Simulation summary

PET-MAD-S 1.6+D3(BJ) (machine-learned potential) run on Al2TeS4 (space group C2/m) finished: bulk modulus K = 23 GPa
r2SCAN run on NbTiO4 (space group I-4m2), under uniaxial strain of +2% in the [001] direction, other dimensions fixed finished: near-Fermi-level density of states (DOS, window half-width ≈ 0.2 eV) = 0.404 states/eV per atom, spin polarisation near the Fermi level = 77.20 %, largest atomic spin magnetic moment = 0.457 μ_B, energy relative to the unstrained structure = 3.049 meV atom⁻¹, uniaxial stress σ (positive in tension) = 3.740 GPa
SCAN run on Al4AsSb3 (space group P3m1) finished: theoretical energy band gap = 0.6 eV
r²SCAN+D3(BJ) run on tetragonal scheelite bismuth vanadate, uniaxially strained by -1% along [001] finished: energy relative to the unstrained structure = 0.519 meV atom⁻¹, uniaxial stress σ (positive in tension) = -1.330 GPa
rVV10 run on Mo4S5Se3 (space group Pm) finished: ΔEf = -0.7 eV/atom
HSE06 run on Cd3Nb (space group Pm-3m), using the NbIr3 cell parameters finished: theoretical energy band gap = 0.0 eV
r2SCAN run on Sb2GaN2As (space group P3m1), using the In2GaN2As cell parameters (remark: without LO-TO splitting) finished: ω_max(Γ) = 487 1/cm
SevenNet-l3i5 (machine-learned potential) run on SrCa2LaNi (space group P4/mmm) finished: bulk modulus K = 30 GPa
HSE06 run on SnGe2SiS8 (space group P-4) (remark: doubtful) finished: hole effective mass mh* harmonically averaged over directions = 0.726 mₑ
SG4 run on PdZrGeSi (space group Pmn21), using the ZrNiGeSi cell parameters finished: theoretical energy band gap = 0.0 eV
HSE06 run on WAs2 (tungsten diarsenide) (space group C2/m), (010) in-plane biaxial strain of +1.2% finished: theoretical energy band gap = 0.0 eV
MACE-MPA-0 (machine-learned potential) run on Rb2SrMgBi2 (space group P-4m2) finished: ΔEf = -0.5 eV/atom
MACE-MPA-0 (machine-learned potential) run on Cu4CdCaO6 (space group Pmm2) finished: shear sound speed (polycrystalline) = 2.159 km/s, θD^el = 309.5 K
HSE06 run on SrBaBr2 (space group R-3m), on the lattice of SrCaBr2 finished: frequency of the lowest Γ-point optical mode (negative values denote imaginary frequencies) = 20.67 1/cm
HSEsol run on Si4C3Ge (space group P-43m), at 1.5 gigapascals finished: theoretical energy band gap = 0.0 eV
r²SCAN+SOC run on PbRh4Y4Si3 (space group I4mm) finished: near-Fermi-level density of states (DOS, window half-width ≈ 0.4 eV) = 0.652 states/eV per atom
MACE-MPA-0+D3(BJ) (machine-learned potential) run on ZnCd3O4 (space group P-43m), (110) in-plane biaxial strain of -1% finished: energy relative to the unstrained structure = 1.098 meV atom⁻¹, mean in-plane normal stress in the tension-positive convention = -1.134 GPa
optB86b-vdW run on GaMnIr2 (space group P4/mmm) finished: ΔEf = -0.3 eV/atom
PET-OMat-S (machine-learned potential) run on Ir2PtNi (space group I-4m2), +1.5% biaxial strain in the (001) plane finished: mean atomic volume = 14 Å³/atom
PBEsol run on NbTaAsP (space group Imm2) finished: near-Fermi-level density of states (DOS, window half-width ≈ 0.2 eV) = 0.146 states/eV per atom, modulus of rigidity (Hill average) = 111.4 GPa, E_Hill = 281.3 GPa, direction-averaged ρλ = 96.42 10⁻¹⁶ Ω m², νH = 0.263, isotropic aggregate VP = 5.975 km/s
HSE06 run on Ga2In3N4As (space group R3m), uniaxially strained by +0.75% along [0001] finished: near-Fermi-level density of states (DOS, window half-width ≈ 0.2 eV) = 0.051 states/eV per atom, energy relative to the unstrained structure = 0.497 meV atom⁻¹, uniaxial stress σ (positive in tension) = 1.486 GPa
PET-OMat-S (machine-learned potential) run on A15 Zr3Au (space group Pm-3n) finished: maximum phonon frequency at Γ (simulation cell) = 231.1 1/cm
rev-vdW-DF2 run on CuIrHf (space group Cmcm) (remark: without LO-TO splitting) finished: ω_max(Γ) = 234 1/cm
PBEsol run on CaAl2C2 (space group P-3m1), -3.6% biaxial strain in the (0001) plane, other dimensions held finished: theoretical Eg (direct) = 1.886 eV